Within r²SCAN+rVV10, CrSiTeO8 [P-1, #2] is found to have an E_form of -1.76 eV atom⁻¹.